Calculated properties

orthorhombic AgScSnSe4 (space group Imma, orthorhombic) by r²SCAN+rVV10 => mean phonon frequency (Ag) 84 cm-1, mean phonon frequency (Sc) 189 cm-1, mean phonon frequency (Sn) 119 cm-1, mean phonon frequency (Se) 143 cm-1